Simulation summary

Task: estimate the r2SCAN result for a (10-12)-oriented surface of Sn3Te2Se (P-3m1).
Answer: γ_surf 0.19 J/m^2

Task: estimate the r2SCAN+rVV10 result for the (10-10) surface of Y2CTe (P63/mmc).
Answer: γ_surf 0.95 J/m^2

Q: What does r2SCAN+rVV10 give for a (10-10)-oriented surface of Sc2RuAl3 (P6_3/mmc)?
A: The γ_surf is 1.66 J/m^2.

Task: estimate the r2SCAN result for a (310)-oriented surface of Zn2BeO3 (Cmc2_1).
Answer: γ_surf 1.22 J/m^2

Task: estimate the r2SCAN result for a (10-1)-oriented surface of NaAu4Ga2 (P2_1/c).
Answer: γ_surf 0.71 J/m^2

Task: estimate the r2SCAN result for a (101)-oriented surface of Ca2CdZnS4 (I-42m) (remark: perhaps lowered by a distortion).
Answer: γ_surf 0.54 J/m^2

Q: What does r2SCAN give for a (01-12)-oriented surface of Pd4Cu3Al2 (P-3m1)?
A: The γ_surf is 1.70 J/m^2.

Task: estimate the r2SCAN result for a (321)-oriented surface of TlBa5I4 (I4/m).
Answer: γ_surf 0.32 J/m^2

Q: What does r2SCAN give for a (131)-oriented surface of Zr4GaN2 (Cmcm)?
A: The γ_surf is 1.93 J/m^2.

Q: What does r2SCAN give for a (21-30)-oriented surface of SmMn6Sn6 (P6/mmm)?
A: The γ_surf is 0.96 J/m^2.

Q: What does r2SCAN give for a (0001)-oriented surface of Sr2Au3In4 (P-62m)?
A: The γ_surf is 0.78 J/m^2.

Task: estimate the r2SCAN+rVV10 result for a (10-10)-oriented surface of stillwellite-type BaBPO5.
Answer: γ_surf 0.69 J/m^2

Q: What does r2SCAN+U give for a (10-13)-oriented surface of Mg2VO3 (P-3m1) (remark: may be polar)?
A: The γ_surf is 1.60 J/m^2.

Q: What does r2SCAN give for the (0001) surface of Ta2N (P-3m1)?
A: The γ_surf is 2.35 J/m^2.

Q: What does r2SCAN give for a (20-1)-oriented surface of AgGaSeS (Cc)?
A: The γ_surf is 0.40 J/m^2.

Q: What does r2SCAN give for a (010)-oriented surface of Sr2YNbO6 (P2_1/c)?
A: The γ_surf is 1.20 J/m^2.

Q: What does r2SCAN+rVV10 give for a (10-10)-oriented surface of CaRh3Ge7 (R-3c)?
A: The γ_surf is 1.45 J/m^2.

Q: What does r2SCAN+rVV10 give for a (11-20)-oriented surface of CsHgBr3 (P3_121)?
A: The γ_surf is 0.19 J/m^2.

Q: What does r2SCAN give for the (101) surface of Ti2Mo2C3 (C2/m)?
A: The γ_surf is 2.21 J/m^2.

Task: estimate the r2SCAN result for a (120)-oriented surface of Cu2ZnSiTeS3 (Pmn2_1).
Answer: γ_surf 0.25 J/m^2

Task: estimate the r2SCAN result for a (011)-oriented surface of Tl3TaO4 (Imm2) (remark: perhaps lowered by a distortion).
Answer: γ_surf 0.42 J/m^2

Task: estimate the r2SCAN result for a (11-1)-oriented surface of YNb3O9 (P2_1/m).
Answer: γ_surf 1.03 J/m^2

Task: estimate the r2SCAN result for a (1-31)-oriented surface of Hf7TiO16 (P-1).
Answer: γ_surf 1.36 J/m^2

Q: What does r2SCAN give for a (01-11)-oriented surface of Ba3O2Cl (P-3m1)?
A: The γ_surf is 0.33 J/m^2.